Compound, Symmetry, Functional, Relative coherence contribution to the lattice thermal conductivity at room temperature (r2SCAN+U) [%], Mean fractional phonon linewidth ⟨Γ/ω⟩ at room temperature from r²SCAN+U [%]
CuZn2(AsO4)2, "P-1, triclinic", Boltzmann equation in r²SCAN+U, 5, 2.0
Ti2V4O9, "P-3c1, trigonal", Boltzmann equation in r²SCAN+U, 4, 1.0